Simulation summary

formula  space group  system  theory  remark  result
wurtz-stannite Cu2HgSiSe4  -  Te incorporated on the Hg sublattice, 1 in 4  r²SCAN  -  cell parameter a 8.067 Å; cell parameter along the b axis 6.782 Å; length of lattice vector c 6.686 Å; average distance from the dopant site to its 4 nearest neighbors 2.731 Å; relative change in volume per atom 1.496 %
La2Pt4Al3Si  P-4m2, tetragonal  -  r2SCAN+SOC  -  density of states within about 0.4 eV of the Fermi energy 0.552 states/eV per atom
ordered CsRbTe0.75Se0.25  I4mm, tetragonal  -  SevenNet-0 (machine-learned potential)  -  incompressibility 11 GPa
AuCuIn4  P4/mmm, tetragonal  (101) facet, 11.1 Å film  r2SCAN+D4  -  surface energy 0.86 J/m^2
TaGe2  P3212, trigonal  W incorporated on the Ta sublattice, 1 in 9  PET-OMAD-S (machine-learned potential)  -  ΔE_sub 1.05 eV
FrRb2Br3  P-3m1, trigonal  (10-10) facet, 8.6 Å film  SG4  -  EA 1.73 eV
ordered In0.6Al0.4P0.2Sb0.8  Cm, monoclinic  -  PBEsol  without LO-TO splitting  ω_max(Γ) 389 cm⁻¹
Ca3CuGa3Sn2  P-62m, hexagonal  -  r²SCAN  -  cell parameter a 7.261 Å; length of lattice vector c 4.465 Å; ρ_calc 5.135 g/cm^3; mean distance to the closest neighbouring atom 2.843 Å; mean Cu–neighbor distance (9 nearest neighbors) 2.811 Å
Ba2GeNAs  P21/m, monoclinic  -  rev-vdW-DF2  -  calculated energy gap between occupied and unoccupied states 0.034 eV
Cu3BiS4  Pmn21, orthorhombic  -  PBEsol  without LO-TO splitting  ω_max(Γ) 321 cm⁻¹
black P  Cmce  -  r2SCAN+rVV10  -  density of states within about 0.4 eV of the Fermi energy 0.038 states/eV per atom
Sc6SbSe5  C2/m, monoclinic  (010) facet, 5.8 Å film  HSE06  -  work function 2.80 eV
Ta4NbW  P4/mmm, tetragonal  -  PBEsol  -  density of states within about 0.4 eV of the Fermi energy 1.129 states/eV per atom
Fe3CoB4  Cm, monoclinic  -  PBEsol  -  volume per atom 7.6 Å^3/atom
As5P  Aem2, orthorhombic  ultrathin sheet, 2 layers  HSEsol  -  calculated minimum direct band gap 0.708 eV
PtAu8Ag6  R-3, rhombohedral  neutral Au vacancy defect (next to 6 Ag and 7 Au), 30-atom cell, from the pure elements  r²SCAN  -  defect formation enthalpy ΔH_f 0.65 eV
V2Sn2S5Se3  Pm  As substituting for Se (site 2 of 3), 1 in 6  r2SCAN+D3(BJ)  doubtful: the cells may differ in a second way, such as a distortion that only some of them made, so their differences needn't come from the stated change  density of states within about 0.4 eV of the Fermi energy 0.335 states/eV per atom; electron spin polarization in an energy window around E_F 61.36 %
Hf3Au5  P4/mmm, tetragonal  neutral Au vacancy defect (site 3 of 3), 32-atom cell, Au-rich  r2SCAN+SOC  doubtful: it includes the strain energy of another functional's geometry  defect formation enthalpy ΔH_f 1.50 eV
KTlO2  R-3m, rhombohedral  (11-20) facet, 5.2 Å film  HISS  -  calculated band gap E_g 3.44 eV
Zr2TiNbN4  P4mm, tetragonal  (110) facet, 8.9 Å film  r2SCAN+SOC  doubtful: it includes the strain energy of another functional's geometry  surface energy 1.35 J/m^2
VRu3  Cmcm, orthorhombic  -  HISS  -  calculated band gap E_g 0.00 eV
ordered Cd0.625Hg0.375Se0.5Te0.5  Pm, monoclinic  -  B1WC  -  calculated largest energy gap near the Fermi level 0.525 eV; calculated energy gap between occupied and unoccupied states 0.525 eV
CdHgS2  I-42d  (110) surface, 6.2 Å film  HISS  -  EA 3.99 eV
CsInBr3  R-3, rhombohedral  (10-10) facet, 9.4 Å film  LDA  -  EA 4.29 eV